{"compound": "Al2SrSi2", "space_group": "P-3m1, No. 164", "system": "Ge incorporated on the Al sublattice, 1 in 12", "method": "PET-MAD-S 1.6 (machine-learned potential)", "substitution energy E_sub [eV]": 0.9}
{"compound": "ordered RbTe0.5S0.5", "space_group": "P3, No. 143", "system": "Br incorporated on the Te sublattice (site 3 of 3), 1 in 9", "method": "DFT-LDA", "remark": "doubtful: it includes the strain energy of another functional's geometry", "substitution energy E_sub [eV]": -1.9}
{"compound": "ordered Ba0.5Sr0.5Si2", "space_group": "P-3m1, No. 164", "system": "Bi incorporated on the Si sublattice (site 1 of 2), 1 in 16", "method": "DFT (PBE)", "substitution energy E_sub [eV]": 0.7}
{"compound": "MgGePb2N4", "space_group": "I-4, No. 82", "system": "Ag incorporated on the Ge sublattice, 1 in 4", "method": "PBE+D3", "substitution energy E_sub [eV]": 3.2}
{"compound": "cubic antiperovskite Na3OCl", "system": "Li incorporated on the Na sublattice, 1 in 24", "method": "r2SCAN meta-GGA", "substitution energy E_sub [eV]": -0.5}
{"compound": "Al4P2AsSb", "space_group": "R3m, No. 160", "system": "Se incorporated on the Sb sublattice, 1 in 4", "method": "r2SCAN+D3(BJ)-ATM", "substitution energy E_sub [eV]": -0.7}
{"compound": "H4NF", "space_group": "P6_3mc, No. 186", "system": "Si incorporated on the N sublattice, 1 in 6", "method": "DFT-LDA", "substitution energy E_sub [eV]": 7.0}
{"compound": "TiTaCN", "space_group": "P4/mmm, No. 123", "system": "Sb incorporated on the Ti sublattice, 1 in 8", "method": "DFT (PBEsol)", "remark": "doubtful: it includes the strain energy of another functional's geometry", "substitution energy E_sub [eV]": 7.6}